crystal & space group & functional & result & experiment \\
\hline
Cu2 Gd2 O5 & Pbam, No. 55 & r²SCAN & calculated minimum direct band gap 1.27 eV & - \\
In1 Sb1 Te1 & Pnma, No. 62 & HSE & calculated minimum direct band gap 1.18 eV & - \\
Cs3 Mo1 Nb3 Te8 & P6₃/mmc, No. 194 & HSE & calculated minimum direct band gap 0.96 eV; calculated electronic band gap Eg with SOC included 0.80 eV & - \\
Ba1 Ca2 Cd6 P6 & P-31m, No. 162 & HSE & calculated minimum direct band gap 1.47 eV; calculated electronic band gap Eg with SOC included 1.44 eV & - \\
Ba1 Ga1 La1 O4 & P2₁2₁2₁, No. 19 & HSE & calculated minimum direct band gap 5.66 eV & - \\
Al6 Ga4 Hf1 O20 Pb3 & C2/m, No. 12 & HSE & calculated minimum direct band gap 4.41 eV & - \\
Hf1 K1 Li1 O3 & Cmcm, No. 63 & r2SCANh & calculated minimum direct band gap 5.85 eV; density 5.36 g/cm3; ΔE vs. competing phases 66 meV per atom & - \\
lanthanum heptatantalate & Pm, No. 6 & HSE & calculated minimum direct band gap 4.45 eV; density 7.81 g/cm3; ΔE vs. competing phases 27 meV per atom & - \\
Al1 C2 Li1 N4 & Pbcn, No. 60 & B3LYP & calculated minimum direct band gap 5.30 eV; density 2.33 g/cm3; ΔE vs. competing phases 64 meV per atom & - \\
As4 Li2 Na3 Nb1 Ni1 Sr1 & P1, No. 1 & HSE & calculated minimum direct band gap 0.99 eV & - \\
As1 Cd1 Ga1 S1 & I2₁2₁2₁, No. 24 & HSE & calculated minimum direct band gap 1.47 eV & - \\
Na1 Sb1 Se2 & Fd-3m, No. 227 & r²SCAN & calculated minimum direct band gap 1.40 eV & Na1 Sb1 Se2 (Fm-3m): band gap 1.3 eV (298 K, approximate) \\
Cl5 K1 Mo1 O1 & C2/m, No. 12 & HSE & calculated minimum direct band gap 1.57 eV & - \\
wurtzite GeSi & P6₃mc, No. 186 & HSE & calculated minimum direct band gap 1.06 eV; calculated electronic band gap Eg with SOC included 0.90 eV; density 3.91 g/cm3; ΔE vs. competing phases 32 meV per atom & Si0.5Ge0.5 (alloy, amorphous): optical gap 1.45 eV (film, hydrogenated a-Si,Ge:H, about 50 at.% Ge, glow discharge, Tauc plot) \\
TeI2 & Pnnm & HSE & calculated minimum direct band gap 1.31 eV & - \\
Al2 Ga3 K1 P6 Sn1 & R3m, No. 160 & HSE & calculated minimum direct band gap 1.13 eV; density 3.45 g/cm3; ΔE vs. competing phases 47 meV per atom & - \\
Na6CaPdSc2O8 & P-1 & HSE & calculated minimum direct band gap 3.60 eV; calculated electronic band gap Eg with SOC included 3.45 eV & - \\
Cs2 Si1 Te3 & C2/m, No. 12 & HSE & calculated minimum direct band gap 1.95 eV & - \\
Al1 B1 Fe1 O12 P3 & P-3, No. 147 & PBE0 & calculated minimum direct band gap 5.03 eV; density 3.10 g/cm3; ΔE vs. competing phases 22 meV per atom & - \\
Ca1 In2 Se4 & Cccm, No. 66 & HSE & calculated minimum direct band gap 2.64 eV & - \\
As1 In6 P5 & P31m, No. 157 & HSE & calculated minimum direct band gap 1.30 eV & - \\
chalcopyrite ZnGeAs2 & I-42d & HSE & calculated minimum direct band gap 0.98 eV; density 5.25 g/cm3; ΔE vs. competing phases -55 meV per atom & band gap 1.15 eV (chalcopyrite, 300 K), density 5.26 g/cm³ (298 K, pycnometry) \\
Ag1 Cu1 Sc2 Te4 & P3m1, No. 156 & HSE & calculated minimum direct band gap 1.62 eV; density 5.74 g/cm3; ΔE vs. competing phases -1 meV per atom & - \\
Li2SrSiTe2Se2 & Fmm2 & HSE & calculated minimum direct band gap 2.00 eV & - \\
Lu1 Sc1 Se2 Te2 & C2/c, No. 15 & HSE & calculated minimum direct band gap 1.13 eV & - \\
cadmium pyroborate & P-1, No. 2 & HSE & calculated minimum direct band gap 4.34 eV; density 5.10 g/cm3; ΔE vs. competing phases -3 meV per atom & - \\
LaBiAl2O6 & R3 & HSE & calculated minimum direct band gap 4.74 eV; calculated electronic band gap Eg with SOC included 4.01 eV & - \\
Ag1 Bi3 O6 & P2₁/c, No. 14 & HSE & calculated minimum direct band gap 2.30 eV; calculated electronic band gap Eg with SOC included 2.17 eV & - \\
CuAu-I ordered InGaAs₂ & P-4m2, No. 115 & HSE & calculated minimum direct band gap 0.63 eV & Ga0.5In0.5As (alloy, F-43m): band gap 0.75 eV \\
As4 Fe2 Ir1 Ni1 Ta1 Ti3 & P222₁, No. 17 & HSE & calculated minimum direct band gap 1.60 eV & - \\
LN-type zinc metatitanate & - & HSE & calculated minimum direct band gap 4.70 eV; density 5.23 g/cm3 & ZnTiO3 (R-3): band gap 3.06 eV, density 5.12 g/cm³ (298 K) \\
Ag2 Pd1 Pt1 S4 & Pbam, No. 55 & HSE & calculated minimum direct band gap 1.54 eV; density 6.87 g/cm3 & - \\